DFT results

- PtGe2Te2I2Cl2 (P-3m1), Cu on the Ge site (Cu_Ge): a hydrogen-like model (on r2SCAN+rVV10's band mass) (remark: a hydrogen-like estimate) Cu's acceptor level above the valence-band top 0.00 eV, defect's deepest level, from the nearer band edge 0.00 eV
- zinc-blende ZnSe (F-43m), Cu on the Zn site (Cu_Zn): r2SCAN+rVV10, against HSE06's band edges Cu's acceptor level above the valence-band top 1.09 eV, defect's deepest level, from the nearer band edge 1.09 eV